Calculated properties

monoclinic HfWTi₂O₈ [Cm], uniaxial strain ε = +1.5% along [010] by r2SCAN meta-GGA => lattice constant a 12.16 Å, lattice constant b 3.992 Å, lattice constant c 6.627 Å, density 6.297 g/cm³, mean distance to the nearest neighbour 1.906 Å, shortest distance from O to its first shell of neighbours 1.754 Å
GeSnS₂Se₂, free-standing 2D crystal, uniaxial strain of +2.4% parallel to the shortest primitive vector, no Poisson relaxation by HSEsol => ionization potential 6.74 eV
tetragonal K₂LiFeH₆ [P4/mmm] by PET-OMat-S (machine-learned potential) => volume 11.9 Å³/atom
orthorhombic MnFePtNi [Pmmm] by SevenNet-l3i5 (machine-learned potential) => shear modulus (Hill average) 55.12 GPa, Young's modulus (Hill average) 148.0 GPa, Poisson's ratio (Hill average) 0.343, longitudinal speed of sound in a polycrystal 4.391 km/s, transverse speed of sound in a polycrystal 2.149 km/s, elastic Debye temperature 308.2 K
rhombohedral ordered CdS₀.₅Te₀.₅ [R-3m] by PET-OMat-S (machine-learned potential) => volume 24.8 Å³/atom
trigonal ordered GaSe₀.₇₅S₀.₂₅ [P3m1] by rVV10 (remark: doubtful: it includes the strain energy of another functional's geometry) => formation energy -0.59 eV/atom
cubic perovskite CsCdF₃ by r2SCAN meta-GGA => theoretical band gap 4.08 eV
rhombohedral YGaN₂ [R-3m] by DFT (PBEsol) => lowest optical phonon at the zone centre (negative if imaginary) 91.59 cm⁻¹, mean electronic relative permittivity 9.053, long-wavelength refractive index (mean over directions) 3.009